Computed values

| Crystal | Theory | Remark | Mo-C separation at the saddle point for the dissociating bond [Å] | TS C···H distance (bond formation) [Å] | Magnitude of the imaginary frequency at the transition state in the rigid-slab approximation [cm⁻¹] | net adsorbate charge at the transition state from Bader analysis [e] | ZPE correction to the forward barrier [eV] |
|---|---|---|---|---|---|---|---|
| reaction MoCp2* + H* → Mo(Cp)* + CpH* on Mo(111) | rev-vdW-DF2 | the saddle is only one stage's, and another may be higher; DFT didn't follow the whole path | 3.23 | 1.21 | 265 | -1.26 | 0.00 |